Calculations on AgAuI4 [P21/c] with optB86b-vdW yield an E_form of -0.1 eV/atom. With HSE06, we obtain for Ca3Mn2N2F4 [Immm] a calculated smallest direct gap of 2.08 eV and a ρ of 3.63 g cm⁻³. With r2SCAN+rVV10, we obtain for monoclinic K2CN2 (potassium cyanamide) [C2/m, monoclinic] a calculated bandgap of 3.9 eV. Calculations on monoclinic Rb3Mo2HBr8 [Cm, monoclinic] with r2SCAN+U+rVV10 yield an E_form of -1.3 eV/atom. Calculations on BeO [Fm-3m] with DD-r2SCANH yield a DD-r²SCANH direct–fundamental gap difference Eg,dir − Eg of 0.32 eV. With r2SCAN+rVV10, we obtain for tetragonal Tl2HgSe4 [I-4, tetragonal] a modulus of rigidity (G) of 14 GPa and a Young's modulus E of 36 GPa. With HSE06, we obtain for orthorhombic Ba4In2Ti2O11 [Amm2, orthorhombic] a calculated smallest direct gap of 3.40 eV, a ρ of 6.03 g cm⁻³ and an energy relative to competing phases of 56 meV/atom. Calculations on hexagonal RbS [P6_3/mmc, hexagonal] with r2SCAN+rVV10 yield a ρ of 3.00 g cm⁻³, an energy relative to competing phases of 8 meV/atom and a crystal binding energy relative to isolated atoms of 3.05 eV/atom. Measurements on RbS (phase not stated) find a density of 2.79 g/cm³. With diffusion Monte Carlo on cohesion (with LDA's fixed nodes), we obtain for anti-K2NiF4-type Ca4As2O a cohesive energy E_coh from diffusion quantum Monte Carlo of 4.17 eV/atom. Calculations on orthorhombic K4Ba2MnSi2 [Amm2, orthorhombic] with r2SCAN yield a largest atom-resolved magnetic moment of 3.88 Bohr magnetons, a saturation magnetization of 0.00 T, a Fermi-level spin polarization magnitude of 4 % and an energetic preference for ferromagnetism over the lowest-lying alternative ordering of -169 meV per magnetic atom. With r2SCAN+rVV10 fit to orders, mean field, we obtain for cubic Rb2CuFeCl6 [Fm-3m, cubic] (transition: Néel) a mean-field Néel temperature T_N from energy mapping of 158 K. Calculations on α-barium pentafluoroaluminate with an optimally tuned hybrid (PBE-based) yield an optimally tuned short-range exact-exchange fraction of 46.5 % and a ⟨r²⟩ − ⟨r⟩² of the Wannier function used for tuning of 0.58 Å². With r2SCAN, we obtain for tetragonal copper nitroprusside (CuFeON(CN)5) a ρ of 1.69 g cm⁻³, an energy relative to competing phases of 553 meV/atom and a crystal binding energy relative to isolated atoms of 5.25 eV/atom. With r2SCAN+rVV10, we obtain for Cs2O2 [Immm] a magnetic moment of 0.0 μ_B/atom. With PBE, we obtain for Os2B3 [P63/mmc] a ρ of 14.18 g cm⁻³, an energy relative to competing phases of -30 meV/atom, a crystal binding energy relative to isolated atoms of 7.36 eV/atom and a total density of states (TDOS) at EF of 0.19 per eV per atom. Measurements on it find a density of 14.48 g/cm³ (hexagonal, theoretical density from lattice). With r2SCAN, we obtain for HgCdO2 [C2/m] a compression modulus of 57 GPa.